ruthenium aluminide (Pm-3m), Ar on Ru's site near Ru on Al's site by DFT (r2SCAN) (remark: not checked against measurements; may not be converged with the cell's size; it's magnetic in only some functionals) -> E_f − E_f(Ar_Al) -0.69 eV